An indium atom occupying an yttrium lattice site (In_Y) in LaYSeS (space group R3m) (1/7 substitution) was studied in HSE06, where its average DOS within approximately ±0.4 eV of the Fermi level equals 0.340 states/eV per atom.
Within r2SCAN+rVV10, Ag4Zn5 (space group I4/mmm) is found to have an average DOS within approximately ±0.4 eV of the Fermi level of 0.229 states/eV per atom.
Within PBEsol, SrAu2Ga2 (space group Cmme) is found to have an average DOS within approximately ±0.4 eV of the Fermi level of 0.433 states/eV per atom.
Within PBEsol, a neutral As vacancy (4-fold site) in Ba2Ag4SbAs3 (space group P-4m2) (30-atom cell) (remark: doubtful: the average over energy may be far from the value at the Fermi level itself, and can even change the other way) is found to have an average DOS within approximately ±0.4 eV of the Fermi level of 0.292 states/eV per atom.